{"compound": "TiRu4Sn3", "space_group": "No. 139", "system": "Mössbauer hyperfine parameters of 99Ru", "method": "DFT (r2SCAN)", "Ru isomer shift δ (vs. Ru metal) [mm/s]": -0.64, "Ru quadrupole coupling constant [mm/s]": 0.07, "ruthenium electric field gradient (Vzz) [×10²¹ V/m²]": 0.95, "(Vxx − Vyy)/Vzz at the Ru site": 0.23}
{"compound": "CsCuRuF6", "space_group": "No. 15", "system": "Mössbauer hyperfine parameters of 99Ru", "method": "DFT (r2SCAN)", "Ru isomer shift δ (vs. Ru metal) [mm/s]": -0.73, "Ru quadrupole coupling constant [mm/s]": -1.30, "ruthenium electric field gradient (Vzz) [×10²¹ V/m²]": -16.8, "(Vxx − Vyy)/Vzz at the Ru site": 0.39}
{"compound": "LaCrRuO6", "space_group": "No. 2", "system": "Mössbauer hyperfine parameters of 99Ru", "method": "DFT (r2SCAN)", "Ru isomer shift δ (vs. Ru metal) [mm/s]": 0.05, "Ru quadrupole coupling constant [mm/s]": 0.48, "ruthenium electric field gradient (Vzz) [×10²¹ V/m²]": 6.19, "(Vxx − Vyy)/Vzz at the Ru site": 0.34}
{"compound": "double perovskite Sr2YbRuO6", "system": "Mössbauer hyperfine parameters of 99Ru", "method": "DFT (r2SCAN)", "Ru isomer shift δ (vs. Ru metal) [mm/s]": 0.08, "Ru quadrupole coupling constant [mm/s]": 0.05, "ruthenium electric field gradient (Vzz) [×10²¹ V/m²]": 0.65, "(Vxx − Vyy)/Vzz at the Ru site": 0.29}
{"compound": "ScRuH3", "space_group": "No. 36", "system": "Mössbauer hyperfine parameters of 99Ru", "method": "DFT (r2SCAN)", "Ru isomer shift δ (vs. Ru metal) [mm/s]": -0.31, "Ru quadrupole coupling constant [mm/s]": 0.93, "ruthenium electric field gradient (Vzz) [×10²¹ V/m²]": 12.0, "(Vxx − Vyy)/Vzz at the Ru site": 0.40}
{"compound": "RuAl5", "space_group": "P-62m", "system": "99Ru Mössbauer spectrum", "method": "DFT (r2SCAN)", "Ru isomer shift δ (vs. Ru metal) [mm/s]": -0.43, "Ru quadrupole coupling constant [mm/s]": -0.03, "ruthenium electric field gradient (Vzz) [×10²¹ V/m²]": -0.44, "(Vxx − Vyy)/Vzz at the Ru site": 0.00}
{"compound": "K4RuO5", "space_group": "No. 5", "system": "Mössbauer hyperfine parameters of 99Ru", "method": "DFT (r2SCAN)", "Ru isomer shift δ (vs. Ru metal) [mm/s]": 0.37, "Ru quadrupole coupling constant [mm/s]": -2.00, "ruthenium electric field gradient (Vzz) [×10²¹ V/m²]": -25.8, "(Vxx − Vyy)/Vzz at the Ru site": 0.50}
{"compound": "LaRu2PN", "space_group": "No. 63", "system": "Mössbauer hyperfine parameters of 99Ru", "method": "DFT (r2SCAN)", "Ru isomer shift δ (vs. Ru metal) [mm/s]": -0.40, "Ru quadrupole coupling constant [mm/s]": 0.42, "ruthenium electric field gradient (Vzz) [×10²¹ V/m²]": 5.45, "(Vxx − Vyy)/Vzz at the Ru site": 0.71}
{"compound": "WRu2Pt4", "space_group": "C2/m", "system": "99Ru Mössbauer spectrum", "method": "DFT (r2SCAN)", "Ru isomer shift δ (vs. Ru metal) [mm/s]": -0.22, "Ru quadrupole coupling constant [mm/s]": 0.14, "ruthenium electric field gradient (Vzz) [×10²¹ V/m²]": 1.83, "(Vxx − Vyy)/Vzz at the Ru site": 0.45}
{"compound": "TiRuF6", "space_group": "R-3", "system": "99Ru Mössbauer spectrum", "method": "DFT (r2SCAN)", "Ru isomer shift δ (vs. Ru metal) [mm/s]": -1.12, "Ru quadrupole coupling constant [mm/s]": 0.10, "ruthenium electric field gradient (Vzz) [×10²¹ V/m²]": 1.26, "(Vxx − Vyy)/Vzz at the Ru site": 0.00}
{"compound": "Ca3Ru2O7", "space_group": "No. 13", "system": "Mössbauer hyperfine parameters of 99Ru", "method": "DFT (r2SCAN)", "Ru isomer shift δ (vs. Ru metal) [mm/s]": -0.27, "Ru quadrupole coupling constant [mm/s]": 0.18, "ruthenium electric field gradient (Vzz) [×10²¹ V/m²]": 2.32, "(Vxx − Vyy)/Vzz at the Ru site": 0.61}
{"compound": "Nb4Ru4Ir5", "space_group": "I4/m", "system": "99Ru Mössbauer spectrum", "method": "DFT (r2SCAN)", "Ru isomer shift δ (vs. Ru metal) [mm/s]": -0.04, "Ru quadrupole coupling constant [mm/s]": -0.23, "ruthenium electric field gradient (Vzz) [×10²¹ V/m²]": -3.01, "(Vxx − Vyy)/Vzz at the Ru site": 0.38}